Computed values

| Compound | Symmetry | System | Theory | Density of states within about 0.4 eV of the Fermi energy [states/eV per atom] |
|---|---|---|---|---|
| B11 TiAg | No. 129 | $\mathrm{In_{Ag}}$ center, 12.5% In doping | LAK | 0.512 |